[DFT-r2SCAN] Mn3Ni2Zn in C2/m, (310) surface: work function = 4.6 eV
[DFT-r2SCAN] Co5Ge2B in I4/mcm, (001) surface: work function = 4.4 eV
[DFT-PBEsol] Rb2Zn2P2Cl in I4/mmm, (105) surface: work function = 4.0 eV
[r2SCAN+rVV10] Ge3SbTe2 in P-3m1, (01-12) surface: work function = 4.7 eV